Simulation summary

[HISS] ZnP₂ [Pna2₁], (100) slab, thickness t = 9.2 Å: ionization potential = 5.60 eV
[r²SCAN] Na3Mn2SbO6 [C2/m], Zn substituting for Mn, 1 in 6: net spin moment of the cell = 5 μB, largest spin moment on one atom = 4.385 μB
[r2SCAN+D3(BJ)] VSn₂Se₆ [P3̄1m]: volume = 24.4 Å³ per atom
[optB88-vdW] L21 TaCo₂Al, Sb substituting for Co, substituted fraction x = 1/16 (remark: doubtful: it includes the strain energy of another functional's geometry): substitution energy = 4.16 eV
[HSE06] K₂CuAgHf₂S₆ [Amm2]: mean distance from Ag to its 4 nearest neighbours = 2.467 Å
[HISS] MgNbCo2 [Fm-3m], (110) surface, 10.6 Å film: calculated band gap = 0.00 eV
[HSE06] BaCu4Se3 [Cmcm]: calculated widest gap near the Fermi level = 0.690 eV, calculated gap between filled and empty levels = 0.690 eV
[optB86b-vdW] MgBeSi₂AsP₃ [P1]: mean electron effective mass = 0.40 electron masses
[r²SCAN] Ca₂Y₂Au₃ [R3̄m], (101̄1) slab, thickness t = 8.5 Å: density of states within about 0.2 eV of the Fermi level = 0.664 states/eV per atom
[HSE06] CaPtCuGa₂ [P4/nmm], (100) slab, thickness t = 4.3 Å (remark: doubtful: the cells may differ in a second way, such as a distortion that only some of them made, so their differences needn't come from the stated change): density of states within about 0.2 eV of the Fermi level = 0.518 states/eV per atom
[WC] CaPd₂Sn, (001) film, thickness ≈ 11 Å, indices referred to the ordered cell, Cd substituted for the outermost Ca: work function = 4.41 eV
[LDA] UCuBi2 [P4/nmm], (100) surface, 9.0 Å film (remark: not the ground state): density of states within about 0.2 eV of the Fermi level = 2.866 states/eV per atom, spin polarisation near the Fermi level = 75.34 %, largest spin moment on one atom = 2.146 μB
[MACE-MPA-0 (machine-learned potential)] TiNb3 [P4/mmm], Zr substituting for Ti, 1 in 8: substitution energy = 0.25 eV
[r²SCAN] BaCuAlSi2 [I-4m2]: formation energy = -0.32 eV per atom
[PBEsol] AgIBr2 [C2/m] (remark: doubtful): hole mass (harmonic mean over directions) = 0.781 m_e
[PET-OMat-S (machine-learned potential)] ordered Zr₀.₅Ti₀.₅O₂ [P2₁], (001) slab, thickness t = 15.3 Å: surface energy = 2.11 J/m²
[r²SCAN] InAu₃Sn [Pmmn], (100) slab, thickness t = 3.7 Å: mean distance to the nearest neighbour = 2.770 Å, distance between the film's outermost nuclei = 3.856 Å, shortest distance between two atoms = 2.701 Å
[PBEsol] ordered Cs₀.₅Rb₀.₅TlI₂ [P2/m], neutral vacant Tl site (site 2 of 2), 32-atom supercell, elemental reference states: formation energy = 2.02 eV
[v2-sregTM] Ba6RhPd2Au [R3], neutral Pd interstitial, 30-atom cell: density of states within about 0.4 eV of the Fermi level = 0.581 states/eV per atom
[v2-sregTM] AgTlO2 [R-3m]: density of states within about 0.4 eV of the Fermi level = 0.264 states/eV per atom
[r²SCAN] ordered In₀.₄Al₀.₆P₀.₈Sb₀.₂ [Cm] (remark: doubtful): hole mass (harmonic mean over directions) = 0.275 m_e
[PBEsol] Y₃Mn₃S₈ [R3̄m], Ni substituting for Mn (4-fold site), substituted fraction x = 1/6 (remark: not the ground state): lattice constant a = 7.558 Å, lattice constant c = 18.14 Å, mean distance from the doped site to its 4 nearest neighbours = 2.290 Å, change in volume per atom = -2.588 %
[r²SCAN] D024 TiPd₃: density of states within about 0.4 eV of the Fermi level = 0.440 states/eV per atom
[r2SCAN+rVV10] NiV2F12 [P-1], sheet, 1 layer: net magnetic moment = 0.13 μB per atom
[r²SCAN] Ca₂Pt₃PdSi₄ [C222]: lattice constant a = 5.908 Å, lattice constant b = 5.926 Å, lattice constant c = 9.919 Å
[PBEsol+DMFT] MnCuGa [P6₃/mmc]: largest lasting moment of a d shell in the paramagnet = 3.038 μB, largest instantaneous moment of a d shell = 3.305 μB
[mBEEF] RbAgC2 [P4/mmm], N substituting for C, 1 in 16 (remark: doubtful: it includes the strain energy of another functional's geometry): substitution energy = -0.39 eV
[EAM (force field)] Fe₄CoAl [P4/mmm] (remark: doubtful: it relaxed to a cell whose proportions differ from the given one's by over 8%; without LO-TO splitting): highest zone-center phonon frequency = 306 cm⁻¹
[PBEsol] AgAl [Fmm2], Au substituting for Ag (site 2 of 4), substituted fraction x = 1/12 (remark: doubtful: it relaxed to a cell whose proportions differ from the given one's by over 8%): density of states within about 0.4 eV of the Fermi level = 0.345 states/eV per atom
[vdW-DF3-opt2] TaV₂Ge₆ [C222], Hf substituting for vanadium, substituted fraction x = 1/8 (remark: doubtful: it includes the strain energy of another functional's geometry): substitution energy = -0.81 eV
[PBEsol] Y₈InSn₅ [I4̄], neutral vacant Sn site (site 2 of 2), 28-atom supercell (remark: doubtful: the average over energy may be far from the value at the Fermi level itself, and can even change the other way): density of states within about 0.4 eV of the Fermi level = 0.742 states/eV per atom
[PBEsol] Ba3MoO6 [R-3]: formation energy = -2.66 eV per atom